Calculated properties

r2SCAN ΔSCF on r2SCAN+rVV10 geometries gives a C atom (bonded to H and 2 C, and to 3 Mo of the surface) of intact adsorbed RuCp2 on bare Mo(110) (coverage 0.89 per nm²) (remark: its lab check passed, but had no case like this; partly dissociated, with a bond stretched by over 18%) a core-level C 1s binding energy (from the Fermi level, calibrated to one measured line) of 284.37 eV.
HSE06 on r2SCAN geometries gives an In atom (bonded to 5 O; to 6 O without the defect; 3.85 Å from the defect) at an O vacancy with one H 2.8 Å away (charge -1; as H on metal; the missing O was bonded to 2 In and 2 Ga; the metals nearest to the vacant site are In at 1.8 Å, Ga at 1.9 Å, In at 2.2 Å, Ga at 2.5 Å and Ga at 3.6 Å) in non-crystalline In-Ga oxide of metal composition In:Ga = 2:1 (remark: such values missed their lab check, which had only other elements; a learned potential made the glass; metals trap two of the electrons, and in HSE06 such forms are almost never as stable as charge +1; includes a lasting rearrangement of the glass) a quadrupole coupling C_Q of ¹¹⁵In of 386 MHz.
r2SCAN molecular dynamics predicts that the recoil ejection of AlF from the surface of fluorinated α-Al2O3(0001), with 15.3 bridging F per nm², then modified (O replaced by 2 F: 4.4 per nm²) (AlF incl. shared ligands, outward surface-normal recoil of 10.09 eV (one trajectory), 5 Al-F, 1 F-Al surface bonds, Al 1.17 Å below the top atom, 1.37 nm² cell, 0 K) has an angle of its flight from the normal (as the AlF3 comes clear) of 22 degrees, a kinetic energy of its lateral motion (as the AlF3 comes clear) of 0.09 eV, a kinetic energy of its rotation and vibration (as the AlF3 comes clear) of 0.65 eV, a kinetic energy of the slab (as the AlF3 comes clear) of 1.94 eV and a largest displacement in the slab (as the AlF3 comes clear) of 3.46 Å.
r2SCAN+rVV10 gives the band of the bend of OH bonded to Si (the higher in wavenumber of 2 such; 2 modes per cell) at the reacting site before the step O-H* + O-MoCl4* → (O)2MoCl3* + HCl (earlier: MoCl5 binds at O-H and loses Cl as HCl) on amorphous SiO2 with 4.1 OH/nm² (computational cell 1.5 nm² in area) (remark: one small patch, and a learned potential made the glass) a share of the named motion in the band of 68 %.
ωB97M-V/C-PCM//B3LYP-D4 predicts that cleavage of the Si–O bond in Si(CH3)(OH)2-OSiH3, a molecular model of low-k organosilicate glass, by aqueous H3PO4 (no extra explicit H2O, [etchant] = 1 M, direct route, no adduct) (remark: this method missed its lab check; the change with temperature is unreliable) has a log10 of the Eyring rate per bond in s⁻¹ (80 °C, 1 mol/L of etchant) of -3.1 and a log10 of the Eyring rate per bond in s⁻¹ (160 °C, 1 mol/L of etchant) of -1.9.
r2SCAN molecular dynamics gives the Al primary knock-on atom (PKA) in AlF3 (α-AlF3 structure, struck atom bonded to 6 F, 176-atom cell, T = 0 K, recoil along [1 -0.81 -0.19 0.09] (four-index hexagonal axes), 38° off the nearest bond vector, passing 1.0 Å from the F atom 3.4 Å ahead, one 42.8 eV recoil run) a kinetic energy of the struck atom (at 3.22 fs) of 38.39 eV, a kinetic energy of the struck atom (at 5.18 fs) of 31.76 eV, a kinetic energy of the struck atom (at 7.28 fs) of 26.36 eV, a kinetic energy of the struck atom (at 11.25 fs) of 22.80 eV, a kinetic energy of the struck atom (at 16.51 fs) of 17.29 eV and a kinetic energy of the struck atom (at 23.74 fs) of 10.77 eV.
r2SCAN+rVV10 on rescaled r2SCAN geometries gives one Cl atom captured by the Ti monovacancy in hexagonal TiB2 [No. 191] (Cl coordination: 6 B + 2 Ti, incl. E_f of the Ti vacancy, μ_Cl from Cl2(g), μ_Ti from elemental Ti) (remark: not checked against measurements) a solution energy (without zero-point energy) of 10.33 eV and a solution energy (with zero-point energy from r2SCAN) of 10.36 eV.
rev-vdW-DF2 gives CH2CHCH2* → CH2CHCH* + H* on Si-precovered Co/Si-terminated CoSi(100) (13.7 Si/nm²) (slab area 1.17 × 10⁻¹⁴ cm² per cell) (remark: the surface itself rearranges; the layer rearranges into a higher form than its reference, and a lower one may exist) a C-H distance in the transition state (breaking bond) of 1.90 Å, a magnitude of the transition state's imaginary frequency (rigid slab) of 609 cm-1, a net Bader charge on the adsorbate in the transition state of -2.34 e and a zero-point correction to the forward barrier of -0.19 eV.
binary-encounter-Bethe (BEB) theory on G0W0 levels//ωB97X-D3(BJ) predicts that gaseous GeH2(NMe2) (name: (dimethylamido)dihydridogermanium) (remark: not checked against measurements) has an electron energy at the peak of the ionization cross section of 67 eV.
rev-vdW-DF2 gives an ordered monolayer of the alkyne C14H26 (R-C≡CH → RCC* + ½ H2, R = dodecyl) on bare (111)-oriented silver surface (3.97 molecules/nm², 2 per cell) (remark: not checked against measurements) a reaction energy per molecule (from the uncoated surface and the gas, negative if favourable) of -0.97 eV, a reaction energy per area (from the uncoated surface and the gas, negative if favourable) of -3.9 eV/nm² and a work function of the uncoated surface of 4.80 eV.
r2SCAN meta-GGA gives the O self-interstitial (O_i) in A-La2O3 (spin magnetic moments of 0 and 1 μB in charge states 0 and -1, respectively, metastable in charge state 0) (remark: one charge is never the lowest (negative U); one vibration describes it poorly; from an extrapolated curve; such barriers missed their lab check, and real ones can be far lower) a classical capture barrier from the configuration-coordinate curves (electron capture at charge 0) of 0.06 eV and a Marcus capture barrier (electron capture at charge 0) of 0.00 eV.
r2SCAN+rVV10 gives antipolar orthorhombic (Pbca) ZrO2 co-doped with 12.5 cat.% Al and 6.25 cat.% W (stress-free, Zr26Al4W2O64 SQS supercell, one configuration) a volume per cation site of 32.59 Å³.
ωB97M(2) with measured sublimation enthalpies predicts that the reaction WO2Cl2(g) + 2 NH3(g) → W(s) + N2(g) + 2 HCl(g) + 2 H2O(g) (remark: the same calculation in ωB97M-V missed its lab check) has a reaction enthalpy at 298 K of 1.80 eV.
r2SCAN meta-GGA gives a Zn atom (bonded to 5 O; 2.47 Å from the defect) at an O vacancy (charge 0; the missing O was bonded to 1 Ga and 2 Zn; nearest metals Ga at 1.5 Å, Zn at 1.6 Å, Zn at 2.5 Å, Ga at 3.2 Å and Ga at 3.5 Å) in non-crystalline Ga-Zn oxide of metal composition Ga:Zn = 5:1 (remark: such values missed their lab check; a learned potential made the glass) a quadrupole coupling C_Q of ⁶⁷Zn of 28.3 MHz and a field-gradient asymmetry η of 0.79.
r2SCAN on HSE06 geometries predicts that Ca on Y's site in cubic Y2O3 [Ia-3] (charge 0, spin 1/2, on the Y site with 6 O at a mean 2.28 Å, about C1 symmetry, nucleus: O with 4 Y at 2.22 to 2.37 Å, 2.99 Å from the atom with the most spin) (remark: a lower, rearranged state exists; in a test radical the isotropic part was over 25% off the all-electron value) has an isotropic ¹⁷O hyperfine coupling a of -9.14 MHz and an axial ¹⁷O hyperfine coupling b (A∥ = a + 2b) of -9.63 MHz.
r2SCAN+rVV10 gives Ag on Sb's site in orthorhombic Sb2Se3 [Pnma] (on the 4c site with 6 Se neighbours at a mean 2.95 Å) (remark: a lower state may be missing; the spin is unsure) a unpaired electrons (charge 0) of 0.0, a unpaired electrons (charge -1) of 1, a unpaired electrons (charge -2) of 0.0 and a local moment on the Ag atom (charge -1, in its PAW sphere) of 0.14 μB.
harmonic transition-state theory on optB88-vdW//rev-vdW-DF2 predicts that the reaction NiCp(NO)* → Ni(cyclo[CCHCHCHCH])(NO)* + H* on Si-terminated NiSi2(111) precovered with 7.8 H per nm² (1.15 nm² cell) (remark: the same calculation in rev-vdW-DF2 missed its lab check on clean surfaces' barriers; the surface itself rearranges; the layer rearranges into a higher form than its reference, and a lower one may exist; may be too fast, as any rise to the separated fragments isn't counted) has a log10 of the reaction probability per collision from the gas (300 °C, if the layer doesn't block it) of -12.2.
HSE06 hybrid DFT gives an O vacancy close to the o-HfO2(100)/a-SiO2 heterointerface (layer: amorphous SiO2, distance from interface 2: 4.6 Å, bonded atoms: 2 Si) (remark: one site in one model; shallow levels aren't counted) a stable charge with the Fermi level at the VBM of orthorhombic HfO2 of 2 e and a stable charge with the Fermi level at the CBM of orthorhombic HfO2 of 0.00 e.
r2SCAN+rVV10 gives the reaction O-H* + SiCl4 → O-SiCl3* + HCl (first ligand exchange) on hydroxylated bixbyite In2O3(111) at a bridging-OH density of 3.4 nm⁻² (simulation box cross-sectional area: 1.78 nm2) a change in the cell's outward dipole (after the step, with any gaseous product gone, from the surface before the step) of -0.36 e Å.
DFT (PBEsol) gives a Cr interstitial (Cr_i) in 3C-SiC [No. 216] (net charge: +1, number of unpaired electrons: 5) an on-site force constant of Cr (in any direction) of 25.9 eV/Å².
PBEsol ΔSCF on r2SCAN+rVV10 geometries gives a C atom (in C2H5O; bonded to 2 H, O and C) of the adsorbed product of the step OH* + EtOH → OEt* + H2O on hydroxylated anatase TiO2(001) surface (4.7 terminal OH/nm²) (at a coverage of 0.78/nm²) (remark: the real surface's full reconstruction is left out; the product may have lower forms) a core-level C 1s binding energy (from the vacuum level of the adsorbate-free surface, calibrated to one measured line) of 291.66 eV.
DFT (PBEsol) gives the band of the Ga-O stretch of O bonded to Ga and Si (one mode per cell) at the reacting site after the step O-Si(SiCl3)Cl2* + H2O → O-Si(SiCl3)Cl(OH)* + HCl (earlier: Si2Cl6 binds at O-H and loses Cl as HCl; SiCl3 = trichlorosilyl) on amorphous InGaZnO4 with 6.9 OH/nm² (computational cell 1.2 nm² in area) (remark: one small patch, and a learned potential made the glass; another conformer than in r2SCAN+rVV10; the product may have lower forms) a mean length of the stretching bonds of 1.802 Å.
HSE06 hybrid DFT gives an Al-vacancy defect near the interface of pseudomorphically strained Al0.25Ga0.75N on GaN(0001) (Al0.25Ga0.75N side of interface 2, which is the N-polar (000-1) face of GaN, 1.0 Å in, 4 N nearest neighbours) (remark: one site in one model; the defect moves or rebonds away from this site; this method missed its lab check) an isotropic N-14 hyperfine coupling of the atom with the most spin (charge state +4) of 62.4 MHz.
RPBE predicts that an Ga3≡N• dangling bond near the Al2SiO5/GaN(0001) interface (1.1 Å into the GaN from interface 2, the N face, (000-1), of GaN against Al2SiO5, total charge 0, reaction: N• + H2 → N-H + H) (remark: one path at one site in one model; not checked against measurements) has a reaction energy from separated reactants to separated products of 0.02 eV.
HSE06 hybrid DFT predicts that a gallium dangling bond bonded to three N with Ge substituted for the gallium atom, near the interface of SiO2 on the polar faces of Al0.25Ga0.75N (depth 0.6 Å in Al0.25Ga0.75N from interface 1 between metal-polar (0001) Al0.25Ga0.75N and SiO2) (remark: one site in one model; shallow levels aren't counted; includes a wider rearrangement of the stack) has a stable charge with the Fermi level at the VBM of Al0.25Ga0.75N of 2 e and a stable charge with the Fermi level at the CBM of Al0.25Ga0.75N of 0.00 e.
HSE06 hybrid DFT gives a B–Al defect pair (B_C–Al_C) in cubic diamond (C) (charge -1, spin 1/2, about C3v symmetry, nucleus: B with 3 C at 1.54 Å and 1 Al at 1.86 Å, part of the defect and with the most spin) (remark: in a test radical the isotropic part was over 25% off the all-electron value) an isotropic ¹¹B hyperfine coupling a of 37.7 MHz and an axial ¹¹B hyperfine coupling b (A∥ = a + 2b) of 42.4 MHz.
harmonic transition-state theory on r2SCAN+rVV10//rev-vdW-DF2 predicts that the dissociation of adsorbed Hf(NH3)Cl2 into adsorbed Hf(NH3)Cl and Cl on the Hf/N-terminated HfN(100) surface (remark: the same calculation in rev-vdW-DF2 missed its lab check on barriers) has a log10 of the forward rate constant in s⁻¹ (200 °C) of 2.4, a log10 of the forward rate constant in s⁻¹ (300 °C) of 4.1 and a log10 of the forward rate constant in s⁻¹ (400 °C) of 5.4.
DFT (PBEsol) gives a single Zn adatom at a B step (with a triangular microfacet) of Ti(0001) (remark: the same calculation in r2SCAN+rVV10 missed its lab check on metal adatoms) an adsorption energy at the step's foot, from the free atom (negative if bound) of -2.191 eV.
PBEsol on rescaled r2SCAN geometries predicts that He_i migration in cubic WN [No. 221] (remark: not checked against measurements; a lower path may have been missed) has a migration barrier for diffusion in three dimensions (without zero-point energy) of 5.22 eV and a migration barrier for diffusion in three dimensions (with zero-point energy from r2SCAN) of 5.19 eV.
r2SCAN with a full core hole predicts that an O atom (neighbours Zn at 1.94 Å (which has 4 O), Zn at 1.95 Å (4 O), Zn at 1.96 Å (4 O), Zn at 2.10 Å (5 O)) in non-crystalline Ga-Zn oxide of metal composition Ga:Zn = 1:2 (quenched, defect-free, sample ID 3, 1 eV broadening applied, energy calibrant: measured ZnO peak) (remark: not checked against measurements; a learned potential made the glass) has a peak cross-section of the O K-edge absorption (1st of 2 peaks) of 1.15 Mb and a peak cross-section of the O K-edge absorption (2nd of 2 peaks) of 0.44 Mb.
r2SCAN+rVV10 predicts that a Ga2S3 monolayer in the α-In2Se3 structural family (in a form with both metals fourfold, on the polar form's lattice) (remark: not checked against measurements) has an energy relative to the polar form of 92.14 meV per 5-atom cell.
r2SCAN meta-GGA gives an O atom (bonded to 1 In and 2 Ga; 3.25 Å from the defect) at an O vacancy holding two H (charge +2; as one H on metal and a hydroxyl; the missing O was bonded to 2 Ga and 1 Zn; nearest metals Ga at 1.7 Å, Zn at 2.1 Å, Ga at 2.9 Å, Ga at 3.1 Å and Zn at 3.3 Å) in amorphous 1:2:1 indium-gallium-zinc oxide (remark: such values missed their lab check; a learned potential made the glass; includes a lasting rearrangement of the glass) a quadrupole coupling C_Q of ¹⁷O of 4.90 MHz and a field-gradient asymmetry η of 0.37.